{"compound": "Sc5HfMn4", "space_group": "P4/mmm", "method": "r2SCAN+rVV10", "total magnetic moment per atom [μ_B/atom]": 1.3}
{"compound": "Ba3MnBi2O9", "space_group": "P-3m1", "method": "r²SCAN", "total magnetic moment per atom [μ_B/atom]": 0.2}